Simulation summary

- hexagonal ScZn2 [No. 194]: r²SCAN R(450 nm) 42 %, R(550 nm) 56 %, R(633 nm) 58 %, R(650 nm) 59 %
- Zr2TiN3 [I4/mmm]: r²SCAN R(450 nm) 53 %, R(550 nm) 79 %, R(633 nm) 88 %, R(650 nm) 89 %
- PdBi2 [Fm-3m]: r²SCAN+rVV10 R(450 nm) 70 %, R(550 nm) 64 %, R(633 nm) 63 %, R(650 nm) 63 %
- TmCoGe2 [Cmcm]: r²SCAN R(450 nm) 41 %, R(550 nm) 38 %, R(633 nm) 42 %, R(650 nm) 43 %
- tetragonal V5Mo4Zn [No. 123]: r²SCAN R(450 nm) 55 %, R(550 nm) 58 %, R(633 nm) 60 %, R(650 nm) 61 %
- cubic ordered V3In0.5Ga0.5 [No. 200]: r²SCAN R(450 nm) 54 %, R(550 nm) 57 %, R(633 nm) 53 %, R(650 nm) 53 %
- orthorhombic PrNiGa [No. 62]: r²SCAN R(450 nm) 49 %, R(550 nm) 54 %, R(633 nm) 52 %, R(650 nm) 52 %
- tetragonal Sr3Cd8Ge4 [No. 139]: r²SCAN R(450 nm) 56 %, R(550 nm) 50 %, R(633 nm) 47 %, R(650 nm) 47 %
- Sr2Pd6CuSi [C2/m]: r²SCAN R(450 nm) 54 %, R(550 nm) 54 %, R(633 nm) 54 %, R(650 nm) 54 %
- hexagonal Nb5CuSn3 [No. 193]: r²SCAN R(450 nm) 46 %, R(550 nm) 51 %, R(633 nm) 53 %, R(650 nm) 53 %
- tetragonal PdCu4Al2 [No. 139]: r²SCAN R(450 nm) 45 %, R(550 nm) 65 %, R(633 nm) 78 %, R(650 nm) 80 %
- cubic Sc2Ir2O7 [No. 227]: r²SCAN R(450 nm) 21 %, R(550 nm) 16 %, R(633 nm) 14 %, R(650 nm) 13 %